Crystal & Symmetry & Theory & CBM effective mass [mₑ] \\
\hline
trigonal HfPd2O6 & P-31m & DFT (PBEsol) & 0.55 \\